Relaxed structures from a DFT study of interstitial Li at the Ga core of the 30° Shockley partial in GaAs (F-43m)

They can include metastable forms and reference structures, such as a clean host or a free molecule. Learned potentials proposed many of the starting structures, and made any amorphous part.

The defect in the dipole's cell (As288Ga288Li, charge +3), relaxed in r2SCAN:
577
Lattice="21.4436 -19.6645 0.9696 20.3312 19.6645 -0.8532 0 0 16.0337" pbc="T T T"
As 12.494 9.396 -0.352
Ga 28.723 10.219 -0.281
As 17.194 6.129 -0.178
Ga 26.444 6.956 -0.185
As 19.485 9.395 -0.163
As 26.422 9.398 -0.201
Ga 14.826 10.208 -0.236
Ga 21.799 10.21 -0.154
As 14.851 12.675 -0.22
Ga 24.111 13.479 -0.151
As 21.907 2.851 -0.053
Ga 17.259 3.679 -0.108
Ga 24.201 3.676 -0.071
As 24.147 6.125 -0.137
Ga 19.51 6.942 -0.143
As 21.801 12.663 -0.127
Ga 17.184 13.483 -0.139
As 17.245 15.943 -0.061
As 24.134 15.932 -0.082
Ga 19.579 16.778 -0.032
As 12.972 -0.46 0.148
As 19.736 -0.415 0.082
Ga 15.217 0.41 0.064
Ga 22.036 0.402 0.072
As 17.567 -3.682 0.219
Ga 19.871 -2.866 0.191
Ga 12.99 -2.92 0.291
Ga 26.843 -2.879 0.275
As 29.297 -6.951 0.416
As 31.655 -3.596 0.417
Ga 10.73 -6.303 0.47
Ga 31.623 -6.094 0.508
As 10.758 -3.897 0.477
As 8.394 -7.013 0.597
Ga 6.098 -2.903 0.717
Ga 34.037 -2.872 0.825
As 6.135 -0.431 0.852
Ga 3.899 0.441 0.954
As 41.201 -0.421 1.085
Ga 38.914 0.421 1.138
Ga 32.263 0.656 1.081
As 34.396 -0.443 1.227
As 4.221 2.881 1.198
Ga 6.584 3.679 1.267
As 6.638 6.136 1.373
Ga 34.528 3.788 1.457
As 34.545 6.217 1.519
Ga 8.983 6.914 1.564
Ga 11.326 10.232 1.626
As 11.427 2.802 1.687
As 32.24 3.015 1.659
As 13.688 6.123 1.728
Ga 29.893 7.024 1.71
As 29.891 9.453 1.715
As 9.578 -0.624 1.764
Ga 13.742 3.667 1.805
As 27.614 6.152 1.811
Ga 16.014 6.939 1.809
As 15.999 9.397 1.781
As 22.956 9.393 1.848
Ga 18.322 10.208 1.838
Ga 25.263 10.21 1.813
As 25.259 12.657 1.837
As 18.433 2.856 1.923
As 25.374 2.858 1.938
Ga 20.739 3.674 1.938
Ga 27.652 3.705 1.853
As 20.676 6.125 1.872
Ga 22.982 6.943 1.865
As 18.339 12.665 1.865
Ga 20.658 13.485 1.888
As 30.226 -0.366 2.019
As 20.708 15.941 1.963
Ga 23.026 16.773 1.951
As 16.286 -0.416 2.124
As 23.216 -0.422 2.092
Ga 11.764 0.39 2.08
Ga 18.584 0.409 2.086
Ga 25.502 0.41 2.079
As 18.732 -16.783 2.188
Ga 21.052 -15.952 2.163
As 21.112 -13.499 2.246
As 21.047 -3.685 2.205
Ga 16.415 -2.867 2.224
Ga 23.355 -2.874 2.215
Ga 23.436 -12.684 2.261
Ga 16.521 -12.646 2.3
As 16.512 -10.205 2.331
As 23.456 -10.227 2.293
Ga 18.823 -9.396 2.291
Ga 25.781 -9.418 2.34
As 25.776 -6.957 2.318
As 18.795 -6.947 2.278
Ga 21.107 -6.137 2.267
As 14.121 -3.702 2.311
As 28.073 -3.674 2.304
Ga 30.392 -2.817 2.339
Ga 14.161 -6.152 2.354
Ga 28.102 -6.142 2.39
Ga 9.555 -3.011 2.408
As 30.449 -10.272 2.494
Ga 11.877 -9.424 2.47
As 11.864 -6.988 2.498
As 32.791 -6.949 2.546
Ga 7.232 -6.201 2.615
As 7.248 -3.759 2.668
Ga 7.485 0.409 2.744
Ga 35.135 -6.181 2.752
As 35.195 -3.717 2.828
Ga 37.546 -2.894 2.923
As 2.832 -0.427 2.963
Ga 0.556 0.424 3.013
As 37.779 -0.431 3.142
Ga 35.535 0.467 3.198
As 7.795 2.82 3.261
As 35.635 2.916 3.433
Ga 33.391 7.002 3.545
Ga 10.17 3.575 3.614
As 10.163 6.06 3.601
Ga 31.062 3.793 3.661
As 31.076 6.219 3.681
Ga 12.491 6.916 3.707
As 12.493 9.392 3.656
Ga 28.727 10.242 3.73
As 17.186 6.125 3.832
Ga 26.447 6.962 3.816
As 19.485 9.395 3.847
As 26.427 9.408 3.807
Ga 14.826 10.199 3.776
As 14.852 12.663 3.795
As 14.927 2.85 3.853
As 28.819 2.899 3.866
Ga 17.249 3.671 3.904
Ga 24.207 3.684 3.929
As 24.151 6.132 3.871
Ga 19.505 6.941 3.867
Ga 21.8 10.213 3.855
As 21.812 12.669 3.883
Ga 17.182 13.475 3.871
Ga 24.125 13.49 3.858
As 24.176 15.947 3.927
Ga 29.004 0.462 3.989
As 21.915 2.854 3.954
As 17.241 15.935 3.95
Ga 19.572 16.769 3.982
As 19.772 -0.418 4.087
As 26.724 -0.417 4.084
Ga 15.06 0.407 4.095
Ga 22.061 0.406 4.079
As 22.189 -16.782 4.16
Ga 24.52 -15.954 4.178
Ga 17.616 -15.934 4.214
As 17.583 -3.689 4.226
As 24.548 -3.686 4.238
Ga 19.883 -2.868 4.2
As 12.735 -0.438 4.202
As 17.654 -13.484 4.289
As 24.587 -13.501 4.268
Ga 19.97 -12.669 4.259
Ga 26.92 -12.695 4.336
As 19.976 -10.216 4.292
Ga 15.357 -9.404 4.348
Ga 22.294 -9.405 4.293
As 15.332 -6.96 4.342
As 22.277 -6.95 4.279
Ga 17.637 -6.138 4.284
Ga 24.597 -6.144 4.306
Ga 12.943 -2.884 4.303
Ga 26.866 -2.873 4.272
As 13.053 -10.234 4.434
As 26.951 -10.232 4.359
As 29.294 -6.95 4.422
As 31.64 -3.612 4.419
Ga 29.284 -9.429 4.47
Ga 10.671 -6.134 4.489
Ga 31.621 -6.108 4.516
As 10.638 -3.659 4.501
As 8.382 -6.983 4.609
Ga 6.167 -2.906 4.722
Ga 34.005 -2.904 4.816
As 6.405 -0.443 4.817
Ga 4.079 0.413 4.936
As 34.298 -0.43 5.135
As 41.177 -0.431 5.109
Ga 38.914 0.428 5.159
As 4.246 2.869 5.199
Ga 6.598 3.668 5.262
As 6.646 6.13 5.37
Ga 34.559 3.799 5.469
As 34.545 6.223 5.536
Ga 32.238 0.672 5.592
Ga 8.987 6.913 5.565
Ga 11.327 10.229 5.634
As 11.386 2.779 5.719
As 32.239 3.052 5.678
As 13.676 6.106 5.742
Ga 29.902 7.006 5.695
As 29.895 9.439 5.711
Ga 13.723 3.643 5.823
As 27.615 6.157 5.816
Ga 16.006 6.93 5.821
As 15.994 9.391 5.795
Ga 18.319 10.206 5.848
Ga 25.26 10.206 5.82
As 18.436 2.856 5.927
As 25.372 2.858 5.942
Ga 20.74 3.676 5.94
Ga 27.642 3.715 5.857
As 20.675 6.125 5.878
Ga 22.981 6.943 5.871
As 22.954 9.391 5.856
As 18.337 12.665 5.876
As 25.254 12.651 5.851
Ga 20.659 13.485 5.895
Ga 23.03 16.78 5.949
As 20.711 15.942 5.97
As 16.303 -0.423 6.07
As 23.238 -0.419 6.097
As 30.162 -0.406 6.088
Ga 18.591 0.408 6.056
Ga 25.536 0.412 6.067
As 18.736 -16.779 6.201
Ga 21.055 -15.946 6.176
As 21.053 -3.682 6.217
Ga 16.414 -2.873 6.217
Ga 23.364 -2.871 6.221
As 21.111 -13.494 6.256
Ga 23.433 -12.676 6.271
Ga 16.527 -12.646 6.31
As 16.513 -10.204 6.345
As 23.455 -10.221 6.302
Ga 18.825 -9.394 6.302
As 25.776 -6.956 6.327
As 18.797 -6.945 6.292
Ga 14.165 -6.158 6.346
Ga 21.11 -6.135 6.277
As 14.122 -3.709 6.288
As 28.072 -3.68 6.316
Ga 11.629 0.379 6.277
Ga 11.878 -9.434 6.436
Ga 25.781 -9.417 6.351
As 11.867 -6.998 6.436
Ga 28.103 -6.151 6.401
Ga 30.404 -2.876 6.372
As 30.449 -10.273 6.499
As 32.789 -6.954 6.556
Ga 7.226 -6.212 6.64
Ga 9.524 -3.01 6.626
As 7.225 -3.774 6.716
Ga 35.131 -6.18 6.757
As 35.184 -3.711 6.827
Ga 37.538 -2.9 6.928
As 2.855 -0.418 6.916
Ga 7.351 0.429 6.944
Ga 0.566 0.422 6.993
As 37.735 -0.433 7.132
Ga 35.487 0.466 7.168
As 9.517 -0.618 7.256
As 7.759 2.847 7.288
As 35.632 2.907 7.445
Ga 10.15 3.594 7.636
As 10.155 6.073 7.612
Ga 33.389 7.029 7.56
Ga 31.032 3.823 7.697
As 31.074 6.241 7.693
Ga 12.488 6.92 7.716
As 12.493 9.396 7.665
Ga 28.724 10.215 7.734
As 17.193 6.129 7.84
Ga 26.442 6.957 7.824
As 26.422 9.398 7.815
Ga 14.824 10.209 7.786
As 14.846 12.679 7.808
As 14.948 2.847 7.86
As 28.8 2.913 7.881
Ga 17.258 3.679 7.909
Ga 24.198 3.68 7.935
As 24.146 6.127 7.876
Ga 19.509 6.941 7.874
As 19.485 9.394 7.855
Ga 21.799 10.209 7.863
As 21.803 12.661 7.892
Ga 17.18 13.484 7.88
Ga 24.112 13.478 7.867
As 24.137 15.93 7.937
As 21.906 2.852 7.958
As 17.236 15.947 7.962
Ga 19.574 16.779 7.989
As 19.736 -0.416 8.091
As 26.7 -0.426 8.104
Ga 15.215 0.41 8.08
Ga 22.036 0.402 8.073
Ga 28.953 0.486 8.05
As 22.193 -16.784 8.166
Ga 24.527 -15.958 8.18
Ga 17.62 -15.938 8.225
As 17.568 -3.683 8.234
As 24.548 -3.688 8.247
Ga 19.872 -2.866 8.204
As 12.971 -0.461 8.165
As 17.651 -13.489 8.3
As 24.588 -13.504 8.269
Ga 19.968 -12.672 8.27
Ga 26.924 -12.707 8.339
As 19.976 -10.219 8.301
Ga 22.294 -9.407 8.304
As 22.278 -6.953 8.288
Ga 17.627 -6.134 8.293
Ga 24.597 -6.147 8.316
Ga 12.989 -2.92 8.308
Ga 26.868 -2.884 8.288
As 13.034 -10.199 8.444
As 26.95 -10.241 8.366
Ga 15.348 -9.396 8.357
As 15.318 -6.951 8.353
As 29.289 -6.959 8.434
As 31.637 -3.633 8.448
Ga 29.282 -9.438 8.479
Ga 10.73 -6.305 8.487
Ga 31.619 -6.129 8.532
As 10.758 -3.898 8.495
As 8.395 -7.016 8.614
Ga 6.1 -2.902 8.735
Ga 33.999 -2.916 8.825
As 6.14 -0.43 8.873
Ga 3.905 0.441 8.976
As 34.283 -0.44 9.128
As 41.17 -0.419 9.111
Ga 38.873 0.424 9.172
As 4.223 2.881 9.217
Ga 6.586 3.678 9.285
Ga 32.206 0.657 9.422
As 6.638 6.135 9.39
Ga 34.544 3.785 9.481
As 34.537 6.212 9.539
Ga 8.983 6.912 9.582
Ga 11.326 10.226 9.646
As 11.428 2.802 9.704
As 32.218 3.028 9.696
As 13.688 6.123 9.746
Ga 29.897 7.005 9.719
As 29.894 9.438 9.726
As 9.581 -0.625 9.782
Ga 13.743 3.667 9.822
As 27.608 6.16 9.827
Ga 16.014 6.94 9.827
As 15.998 9.398 9.8
Ga 25.262 10.208 9.829
As 18.433 2.854 9.938
As 25.358 2.859 9.949
Ga 27.625 3.722 9.884
As 20.675 6.124 9.887
Ga 22.982 6.942 9.881
As 22.956 9.392 9.864
Ga 18.322 10.209 9.855
As 18.338 12.666 9.881
As 25.26 12.655 9.853
Ga 20.658 13.485 9.904
Ga 20.739 3.673 9.952
As 20.708 15.941 9.979
Ga 23.026 16.773 9.966
As 16.285 -0.418 10.138
As 23.205 -0.427 10.089
As 30.161 -0.41 10.118
Ga 11.766 0.39 10.098
Ga 18.582 0.407 10.096
Ga 25.485 0.412 10.064
As 18.726 -16.783 10.216
Ga 21.052 -15.954 10.185
As 21.045 -3.688 10.219
Ga 16.414 -2.869 10.24
Ga 23.354 -2.878 10.227
As 21.108 -13.5 10.265
Ga 16.52 -12.653 10.319
Ga 23.434 -12.686 10.279
As 16.508 -10.21 10.348
As 23.453 -10.229 10.311
Ga 18.82 -9.399 10.308
As 18.793 -6.95 10.294
As 25.773 -6.96 10.337
Ga 21.105 -6.14 10.282
As 14.121 -3.704 10.327
As 28.067 -3.684 10.333
Ga 25.78 -9.423 10.358
Ga 14.16 -6.155 10.37
Ga 28.1 -6.156 10.414
Ga 9.556 -3.012 10.425
Ga 30.404 -2.893 10.404
As 30.448 -10.274 10.512
Ga 11.878 -9.432 10.486
As 11.864 -6.995 10.514
As 32.788 -6.956 10.573
Ga 7.232 -6.201 10.63
As 7.25 -3.759 10.684
Ga 35.123 -6.16 10.774
Ga 7.49 0.409 10.763
As 35.161 -3.683 10.861
Ga 37.518 -2.889 10.938
As 2.828 -0.428 10.978
Ga 0.549 0.422 11.026
As 37.656 -0.419 11.149
Ga 35.376 0.481 11.277
As 7.797 2.82 11.278
As 35.6 2.923 11.478
Ga 10.172 3.575 11.631
As 10.164 6.061 11.619
Ga 33.391 6.992 11.578
As 31.069 6.22 11.705
Ga 12.492 6.916 11.725
As 12.494 9.392 11.676
Ga 28.727 10.24 11.74
Ga 31.018 3.802 11.761
As 17.188 6.123 11.849
Ga 26.444 6.962 11.841
As 26.427 9.407 11.824
Ga 14.824 10.207 11.791
As 14.847 12.675 11.809
As 14.929 2.849 11.87
As 28.774 2.898 11.892
Ga 17.252 3.669 11.921
As 24.148 6.131 11.886
Ga 19.506 6.939 11.884
As 19.486 9.394 11.863
Ga 21.801 10.212 11.872
As 21.812 12.668 11.898
Ga 17.179 13.482 11.884
Ga 24.126 13.489 11.874
As 24.176 15.946 11.942
As 21.912 2.853 11.969
Ga 24.202 3.683 11.952
As 17.234 15.941 11.958
Ga 19.564 16.772 11.991
As 19.767 -0.421 12.097
As 26.614 -0.447 12.094
Ga 15.063 0.407 12.112
Ga 22.053 0.404 12.086
Ga 28.839 0.457 12.072
As 22.188 -16.784 12.179
Ga 24.52 -15.955 12.196
Ga 17.599 -15.94 12.238
As 17.58 -3.692 12.241
Ga 19.88 -2.872 12.214
As 12.738 -0.438 12.219
Li 31.692 0.797 12.163
As 17.641 -13.49 12.312
As 24.586 -13.502 12.285
Ga 19.96 -12.675 12.278
As 19.969 -10.222 12.309
Ga 22.288 -9.412 12.311
As 22.267 -6.958 12.296
Ga 24.587 -6.157 12.326
Ga 17.635 -6.142 12.301
As 24.529 -3.7 12.255
Ga 12.944 -2.885 12.319
Ga 26.845 -2.899 12.301
Ga 26.919 -12.697 12.353
As 26.948 -10.235 12.377
Ga 15.354 -9.41 12.367
As 15.329 -6.965 12.359
As 29.289 -6.956 12.446
As 13.049 -10.242 12.453
Ga 29.282 -9.433 12.489
Ga 10.671 -6.136 12.504
Ga 31.618 -6.116 12.544
As 10.639 -3.661 12.517
As 31.644 -3.624 12.47
As 8.383 -6.985 12.622
Ga 6.168 -2.907 12.737
As 6.406 -0.443 12.832
Ga 33.995 -2.817 12.868
Ga 4.08 0.413 12.948
As 41.145 -0.426 13.105
As 34.081 -0.348 13.238
Ga 38.871 0.427 13.156
As 4.248 2.868 13.215
Ga 6.599 3.669 13.278
As 6.647 6.13 13.387
Ga 34.494 3.776 13.528
As 34.529 6.206 13.569
Ga 8.988 6.914 13.583
As 11.388 2.779 13.736
As 32.191 2.99 13.736
Ga 29.89 7.018 13.724
As 29.89 9.447 13.723
Ga 11.328 10.232 13.653
Ga 13.725 3.642 13.84
As 13.678 6.106 13.759
As 27.609 6.151 13.836
Ga 16.007 6.93 13.836
As 15.995 9.392 13.807
Ga 25.26 10.206 13.838
As 18.437 2.855 13.944
Ga 27.64 3.706 13.926
As 20.677 6.124 13.896
Ga 22.983 6.941 13.891
As 22.955 9.39 13.873
Ga 18.32 10.207 13.862
As 18.337 12.667 13.887
As 25.254 12.651 13.867
Ga 20.658 13.487 13.908
As 25.363 2.857 13.964
Ga 20.742 3.673 13.96
As 20.709 15.944 13.979
Ga 23.028 16.781 13.962
As 16.307 -0.423 14.088
As 23.2 -0.427 14.113
As 30.047 -0.406 14.058
Ga 18.596 0.407 14.075
Ga 25.482 0.409 14.102
As 18.722 -16.783 14.219
Ga 21.044 -15.95 14.191
As 21.042 -3.689 14.234
Ga 16.415 -2.873 14.234
Ga 23.35 -2.879 14.242
As 21.106 -13.498 14.272
Ga 16.51 -12.656 14.335
Ga 23.428 -12.68 14.288
As 23.45 -10.226 14.319
Ga 18.818 -9.401 14.32
As 18.791 -6.951 14.309
As 25.766 -6.964 14.346
Ga 21.103 -6.142 14.295
As 14.122 -3.709 14.305
As 28.048 -3.693 14.342
Ga 11.63 0.379 14.293
As 16.505 -10.212 14.364
Ga 25.776 -9.423 14.369
Ga 14.165 -6.158 14.363
Ga 28.091 -6.157 14.423
Ga 30.363 -2.852 14.386
As 30.451 -10.272 14.518
Ga 11.878 -9.434 14.455
As 11.867 -6.998 14.452
As 32.793 -6.951 14.578
Ga 9.524 -3.01 14.642
Ga 7.226 -6.213 14.654
As 7.225 -3.775 14.732
Ga 32.174 0.667 14.659
Ga 35.131 -6.16 14.771
As 35.187 -3.692 14.846
Ga 37.544 -2.892 14.943
As 2.851 -0.417 14.921
Ga 0.56 0.423 14.99
Ga 7.35 0.429 14.959
As 37.751 -0.433 15.145
Ga 35.481 0.403 15.223
As 9.517 -0.618 15.271
As 7.759 2.847 15.305
As 35.618 2.874 15.47
As 10.155 6.073 15.629
Ga 33.375 7.036 15.586
Ga 10.15 3.594 15.653
Ga 31.055 3.865 15.75
As 31.054 6.274 15.717
Ga 12.488 6.92 15.733
As 14.949 2.847 15.878
As 28.827 2.879 15.903
As 26.637 -0.429 16.122
Ga 28.9 0.413 16.079
As 22.191 -16.784 16.177
Ga 24.526 -15.958 16.193
Ga 17.591 -15.947 16.242
As 17.647 -13.496 16.318
As 24.589 -13.504 16.284
Ga 19.962 -12.676 16.286
As 19.972 -10.224 16.318
Ga 22.29 -9.412 16.321
As 22.271 -6.958 16.305
Ga 24.589 -6.153 16.335
Ga 17.627 -6.133 16.311
As 24.532 -3.697 16.266
Ga 26.925 -12.705 16.355
As 26.953 -10.239 16.382
Ga 15.347 -9.393 16.376
As 15.319 -6.948 16.37
As 13.034 -10.192 16.464
Ga 29.285 -9.43 16.496
